Calculated properties

Within DFT-LDA, Sn2HgS3 (space group I4/mmm) is found to have a D(E) averaged from about 0.2 eV below to about 0.2 eV above E_F of 0.282 states/eV per atom, a shear modulus (VRH average) of 22.64 GPa, an E_VRH of 61.28 GPa, a second-order elastic constant C11 of 109.9 GPa, a second-order elastic constant C12 of 65.93 GPa and a second-order elastic constant C13 of 41.41 GPa.
SnCr2C (space group R3m, #160) was studied in MACE-MPA-0 (machine-learned potential) (remark: without LO-TO splitting), where its highest optical phonon frequency at Γ equals 384 cm^-1.
AlGa3N4 (space group Pmm2) was studied in PET-OMat-S (machine-learned potential), where its Debye temperature from elastic constants equals 670.2 K.
In2Cu2PtCoZr2 (space group P-4m2, #115) (in the unit cell of Zr2CoPtCu2Al2) was studied in PBEsol+SOC, where its computed band gap equals 0.00 eV.
Within MS-PBEl, RbKS (space group Pnma) is found to have a heat of formation of -1.06 eV atom⁻¹.
Within GGA-PBEsol, CeIrAl4Si2 (space group P4/mmm) is found to have a magnetization M of 0.02 μB per atom.
AuCu3-type Pd3Y was studied in DFT-LDA, where its D(E) averaged from about 0.2 eV below to about 0.2 eV above E_F equals 0.526 states/eV per atom and its mean carrier speed at the Fermi energy equals 4.299 10⁵ m/s.
AuNi6Ag (space group P4/mmm, #123) was studied in DFT-LDA (remark: doubtful: it includes the strain energy of another functional's geometry), where its heat of formation equals 0.18 eV atom⁻¹.
Ir4TiGe3 (space group I4/mmm, #139) was studied in GGA-PBEsol, where its min. optical phonon freq. at Γ (imag. as negative) equals -90.52 cm^-1.
PbSnIn2Au8Sb4 (space group Cmmm, #65) was studied in r²SCAN, where its length of lattice vector a equals 8.065 angstrom, its unit-cell parameter b equals 11.41 angstrom, its lattice constant c equals 8.135 angstrom, its density equals 11.62 g/cc and its mean NN distance equals 2.824 angstrom.
Within r2SCAN+rVV10, SnAsSe (space group Pnna, #52) is found to have a hole conductivity effective mass (directional harmonic mean) of 0.543 m0.
C10H10Cl2CdN6O2 (space group P-1, #2) was studied in rVV10, where its shear modulus (VRH average) equals 8.70 GPa, its E_VRH equals 23.06 GPa and its VRH Poisson's ratio equals 0.324.
Ga4N2AsSb (space group Pmm2, #25) was studied in PET-OMAD-S (machine-learned potential) (remark: without LO-TO splitting), where its highest optical phonon frequency at Γ equals 606 cm^-1.
Cu2AuNi3Sb2 (space group Amm2, #38) was studied in MACE-MPA-0 (machine-learned potential), where its K_0 equals 112 GPa.
LiCs2NF6 (space group Fm-3m, #225) (under 6 GPa pressure) was studied in HSE (remark: without LO-TO splitting), where its highest optical phonon frequency at Γ equals 472 cm^-1.
Ba4SbTe2Cl (space group I4/mmm, #139) was studied in vdW-DF-cx, where its shear modulus (VRH average) equals 18.18 GPa, its E_VRH equals 45.88 GPa, its second-order elastic constant C11 equals 85.25 GPa, its second-order elastic constant C12 equals 7.89 GPa and its second-order elastic constant C13 equals 8.16 GPa.